Computed values

We ran r2SCAN with the coupling to phonons on the aluminum sulfide Al₃S₄ in Fd3̄m, No. 227 (spin-orbit: if heavy) and found that its Sommerfeld coefficient γ in r2SCAN, with any correction for spin-orbit coupling is 5.24 mJ/(mol K²).
When the barium telluride Ba₂Te in Pnma, No. 62 is calculated with r2SCAN, the largest atomic moment is 0.07 μB, the magnetisation is 0.00 T and the size of the spin polarisation at Fermi level is 93 %.
We ran PET-OMAD, anharmonic (SCPH), static frequency at 300 K, on a structure that the potential relaxed and DFT didn't on HfTi₃ intermetallic in P6₃/mmc, No. 194 (temperature: 300) and found that its static frequency of the lowest optical mode at Γ at 300 K by SCPH in a learned potential is 59 cm⁻¹.
When LiTaIrAl intermetallic in F4̄3m, No. 216 (temperature: 300) is calculated with Boltzmann equation in r2SCAN, the mean lattice thermal conductivity in r2SCAN at 300 K is 37.2 W/(m K), the lattice thermal conductivity in its worst direction at 300 K by the Boltzmann equation in r2SCAN is 37.19 W/(m K), the ratio of the best direction's lattice thermal conductivity to the worst's at 300 K by the Boltzmann equation in r2SCAN is 1.00, the mean width of the phonons, as a share of their frequency, at 300 K by the Boltzmann equation in r2SCAN is 0.39 % and the share of the lattice thermal conductivity that is tunnelling between modes at 300 K by the Boltzmann equation in r2SCAN is 0.62 %.